aqueous [Hf(C3H6NO2)(OH)3(H2O)] complex, distorted octahedral, singlet, ligand bound by 1 amine N and 1 carboxyl O; ligand, in any protonation state: L-alaninate by ωB97M-V/SMD//B3LYP-D4 with no outer waters -> WBI(Hf–O_carboxyl) 0.48, Hf–N(amine) Wiberg bond index 0.32, Hf–OH Wiberg bond index (min) 0.83, greatest Wiberg bond index from Hf to a hydroxido ligand 0.87, Hf–OH2 Wiberg bond index 0.28
aqueous [Hf(CHO2)(OH)3(H2O)2] complex, distorted octahedral, singlet, ligand bound by 1 carboxyl O; ligand, in any protonation state: formate by ωB97M-V/SMD//B3LYP-D4 with no outer waters -> WBI(Hf–O_carboxyl) 0.46, Hf–OH Wiberg bond index (min) 0.83, greatest Wiberg bond index from Hf to a hydroxido ligand 0.86, smallest WBI between Hf and a coordinated water molecule 0.29, highest Wiberg bond index (WBI) between Hf and a coordinated water molecule 0.33